Q: What does HISS give for Ti_In + H near the interface of amorphous HfO2 on amorphous In2O3 (3.0 Å from interface 1 on the amorphous In2O3 side) (remark: one site in one model; the same calculation in HSE06 missed its lab check)?
A: The (+4/+2) charge transition level above the VBM of amorphous In2O3 is 1.73 eV.